{"formula": "GaBP2", "sg": "Cm, No. 8", "xc": "WC", "remark": "doubtful: it includes the strain energy of another functional's geometry", "excess enthalpy over a mechanical mixture of P63mc BP and P63mc GaP [meV atom⁻¹]": 208.5}